| crystal | case | theory | remark | electrostatic potential step (vacuum above minus below) [V] |
|---|---|---|---|---|
| SnSe2/Ga2Se3 heterobilayer with polar α-In2Se3-type Ga2Se3 | 1×1 top layer, 1×1 polar bottom layer strained to fit, its intrinsic dipole pointing to SnSe2 above its fourfold side | HSE06-D3(BJ) on r²SCAN+rVV10 geometries | not checked against measurements | 1.247 |
| WSe2/Ga2Se3 heterobilayer with polar α-In2Se3-type Ga2Se3 | 2×2 WSe2 on the octahedral side of a √3×√3 polar layer strained to match, 30° twist, P away from WSe2 | HSE06-D3(BJ) on r²SCAN+rVV10 geometries | not checked against measurements | -1.222 |
| single-layer H-MoTe2 atop polar single-layer CuGaP2Se6 | √3×√3 on 1×1 cells, rotated by 30°, the polar layer strained to fit, the polar layer's dipole away from H-MoTe2, which lies on its side without the Cu | rev-vdW-DF2 | not checked against measurements; the polarity is only the starting one, as the polar layer doesn't keep both | -0.043 |